Calculated properties

[r2SCAN meta-GGA] CoTi4Se8 [C2/m]: μ_Co = 1.90 μ_B
[r2SCAN meta-GGA] trigonal CuRhTeO6 [P-31c]: μ_Cu = 0.77 μ_B, μ_Rh = 0.42 μ_B, μ_O = 0.12 μ_B
[r2SCAN meta-GGA] tetragonal SrVRh2 [P4/mmm]: μ_V = 0.64 μ_B, μ_Rh = -0.04 μ_B
[r2SCAN meta-GGA] tetragonal TiVFeRu [P4mm]: μ_Ti = -0.34 μ_B, μ_V = -0.66 μ_B, μ_Fe = 1.98 μ_B, μ_Ru = 0.16 μ_B
[r2SCAN meta-GGA] cubic Ti3PdO [Pm-3m]: μ_Ti = 0.21 μ_B
[r2SCAN meta-GGA] tetragonal NaTl2GdF6 [I4/m]: μ_Gd = 6.83 μ_B
[r2SCAN meta-GGA] rhombohedral Cu3Se2 [R32]: μ_Cu = 0.10 μ_B, μ_Se = 0.09 μ_B
[r²SCAN+U+rVV10] rhombohedral K3Tl3MnBr8 [R-3m]: μ_Mn = 4.60 μ_B
[r²SCAN+U] tetragonal Sr2NiF6 [P42/mnm]: μ_Ni = 1.77 μ_B
[r2SCAN meta-GGA] orthorhombic La2Fe5C4 [Fmmm]: μ_La = -0.11 μ_B
[r²SCAN+rVV10] monoclinic C10H10Br2Cl4CuN2 [C2/c]: μ_Cu = 0.58 μ_B
[r2SCAN meta-GGA] orthorhombic YZrNi10 [Pmmm]: μ_Y = -0.06 μ_B, μ_Zr = -0.10 μ_B